DFT results

We ran mBEEF on Cs$_2$RbI$_3$ in P$\bar{3}$m1 and found that its calculated band gap is 4.72 eV.